DFT results

PET-OMat, on slabs that it relaxed and DFT didn't gives gadolinium cuprate (I4/mmm) a mean surface energy of the equilibrium shape, from slabs that a learned potential alone relaxed of 0.89 J/m², a share of the equilibrium shape on its main form of face, from slabs that a learned potential alone relaxed of 40 %, a flatness of the equilibrium shape, from slabs that a learned potential alone relaxed of 1.35, an elongation of the equilibrium shape, from slabs that a learned potential alone relaxed of 1 and a sphericity of the equilibrium shape, from slabs that a learned potential alone relaxed of 0.91.